Computed values

A neutral P interstitial in Ga3PAs2 (Pm) (24-atom cell) was studied in r2SCAN, where its maximum displacement of a host atom from its unrelaxed position equals 1.281 angstrom.
LiCuNb2Se6 (R3) was studied in r2SCAN, where its formation enthalpy equals -0.8 eV per atom.
hexagonal Co3Ti2Si (P6_3/mmc) was studied in r2SCAN, where its cell volume per atom equals 12 Å3/atom.
An Ag atom occupying a Ta lattice site in M'-type TaYO4 (1/4 substitution) was studied in r2SCAN+D3(BJ)-ATM, where its substitution energy equals 13.7 eV.
Within HSE06, a neutral O vacancy in ZnO (Pm-3n) (24-atom cell, Zn-rich) (remark: doubtful: it includes the strain energy of another functional's geometry) is found to have a formation enthalpy of 1.0 eV.
Within MS1, cubic W3Nb (Fm-3m) is found to have a density of electronic states g(E) within roughly 0.4 eV on either side of the Fermi level of 0.404 states/eV per atom.
The (11-20) surface of Nb4GeC2Sb (P-6m2) (6.5 Å film) was studied in r2SCAN (remark: doubtful), where its density of electronic states g(E) within roughly 0.2 eV on either side of the Fermi level equals 0.517 states/eV per atom.
O substituting for S in ZrS (P4/nmm) (1 in 16) was studied in PBEsol, where its density of electronic states g(E) within roughly 0.4 eV on either side of the Fermi level equals 0.581 states/eV per atom.
Within HSE06, a (1 1 0)-oriented tetragonal AuPdV surface (I4mm) (9.7-Å-thick slab) is found to have an electron work function of 4.6 eV.
A Fe atom occupying a Mo lattice site (site 3 of 3) in orthorhombic ordered W0.25Mo0.75SeTe (Pmm2) (1/6 substitution) was studied in r2SCAN, where its theoretical largest gap near EF equals 0.440 eV and its theoretical energy of the lowest unoccupied state relative to the highest occupied state equals 0.440 eV.
A neutral Br vacancy in rhombohedral MnRb4Br6 (R-3c) (pure-element reservoirs, 44-atom supercell) was studied in r2SCAN+rVV10 (remark: doubtful: it includes the strain energy of another functional's geometry), where its formation enthalpy equals 4.3 eV.
Pb substituting for Al (next to 8 Al and 4 Cu) in CuAl7 (Cm) (1 in 42) was studied in PET-OMAD-S (machine-learned potential), where its substitution energy equals 1.4 eV.
A Sb atom occupying a S lattice site (site 1 of 2) in a sheet of SnTiZrS6 (1/24 substitution) was studied in TM (remark: doubtful), where its electron work function equals 5.6 eV.
Within HISS, a slab model of the (001) surface of AlIrMo (~11 Å thick ({10-10} of the parent hexagonal lattice)) is found to have a theoretical energy gap of 0.0 eV.
A neutral Ni vacancy (site 1 of 4) in orthorhombic Al6CuNi4Rh (Amm2) (supercell size: 24 atoms) was studied in r2SCAN-L, where its density of electronic states g(E) within roughly 0.4 eV on either side of the Fermi level equals 0.401 states/eV per atom.
Within PET-OMAD-S (machine-learned potential), a Sn atom occupying a Zr lattice site (17-fold site) in hexagonal Ga3Zr5O (P6_3/mcm) (1/20 substitution) is found to have a substitution energy of 1.7 eV.
Within HSE06, a neutral La vacancy (12-fold site) in tetragonal La3Si2N3O4 (I-4m2) (supercell size: 60 atoms) (remark: doubtful) is found to have a total spin moment per cell of 2.999 μ_B.
A neutral Sn vacancy (10-fold site) in tetragonal Sn3Yb5 (I4/mcm) (supercell size: 32 atoms) was studied in v2-sregTM (remark: doubtful), where its density of electronic states g(E) within roughly 0.4 eV on either side of the Fermi level equals 0.550 states/eV per atom.
InGa4Al (C2/m) was studied in r2SCAN, where its formation enthalpy equals 0.1 eV per atom.
Within SCAN+rVV10, triclinic Pt2TeSCl4 (P1) is found to have a cell volume per atom of 23 Å3/atom.
triclinic ordered CuMnGaSe2.5S0.5 (P1) was studied in r2SCAN (remark: not the ground state), where its maximum site-projected spin moment equals 4.329 μ_B.
Within r2SCAN, a Re atom occupying a Mn lattice site in hexagonal MnZr3Sc3Sb2 (P-62m) (doped with 25% rhenium) is found to have an a-axis lattice constant of 7.714 angstrom, a cell length c of 3.949 angstrom, a mean distance between the dopant and its 6 nearest neighbours of 2.666 angstrom and a change in average atomic volume of 0.162 %.
Within optB88-vdW, InGa2Te2Se (Cm) is found to have a theoretical minimum direct band gap of 1.088 eV.
Within PBEsol, Sn substituting for Si (6-fold site) in ZrNi6Si4 (P-6m2) (1 in 12) is found to have a density of electronic states g(E) within roughly 0.4 eV on either side of the Fermi level of 0.506 states/eV per atom.
tetragonal ordered Cd0.5Zn0.5Se (I-42d) was studied in HSE06, where its a-axis lattice constant equals 5.939 angstrom and its cell length c equals 11.74 angstrom.
tetragonal PbHgMgSiP4 (I-4) was studied in r2SCAN0, where its cell volume per atom equals 23 Å3/atom.
Within HSE06, Sc6Se2TeS3 (C2) is found to have a theoretical energy gap of 0.0 eV.
Within AM05, monoclinic Zn6CuRuCa2 (C2/m) (remark: doubtful: it includes the strain energy of another functional's geometry) is found to have a formation enthalpy of 0.0 eV per atom.
Within SG4, a neutral Ba vacancy (site 2 of 2) in trigonal Pb2ScBa3O9 (P-3m1) (supercell size: 30 atoms) is found to have a density of electronic states g(E) within roughly 0.4 eV on either side of the Fermi level of 0.857 states/eV per atom.
Within HISS, a Ge atom occupying a Ti lattice site in C15 Co2Ti (doped with 25% germanium) is found to have a density of electronic states g(E) within roughly 0.4 eV on either side of the Fermi level of 0.601 states/eV per atom.
A Zn atom occupying a Ga lattice site in trigonal ordered Ga0.5Al1.5NP (P3m1) (1/4 substitution) was studied in PET-MAD-S 1.6 (machine-learned potential), where its substitution energy equals 0.4 eV.
Within r2SCAN, a neutral H interstitial defect in orthorhombic NbTi2Si6 (C222) (supercell size: 36 atoms) is found to have a maximum displacement of a host atom from its unrelaxed position of 0.135 angstrom.